## β-TaNO, zirconium-for-tantalum substitution (ZrTa), 1/8 substitution
r²SCAN results
substitution energy: 0.57 eV